DFT results

DD-PBE0 on HSE06 geometries run on cubic yttrium(III) oxide (space group Ia3̄, no. 206), tin at the yttrium position (Sn(Y)), charge 0, spin 1/2, on the Y site with 6 O at a mean 2.28 Å, about S6 symmetry, nucleus: Y with 6 O at 2.28 to 2.29 Å, 5.3 Å from the atom with the most spin, mean of 6 alike (remark: this charge is never the stable one) finished: net spin on the atom (in its Voronoi cell) = 0.001 electrons
harmonic transition-state theory on rev-vdW-DF2 run on *WO₂Cl₂ + *H → *WO₂Cl + *HCl on tetragonal WSi₂(112), Si-terminated, with 7.2 H/nm² preadsorbed, 1.24 nm² cell (remark: this method missed its lab check on clean surfaces' barriers; the layer rearranges into a higher form than its reference, and a lower one may exist; may be too fast, as any rise to the separated fragments isn't counted) finished: log10 of the forward rate constant in s⁻¹ (200 °C, per site at unit coverages) = -3.7, log10 of the forward rate constant in s⁻¹ (300 °C, per site at unit coverages) = -0.7, log10 of the forward rate constant in s⁻¹ (400 °C, per site at unit coverages) = 1.5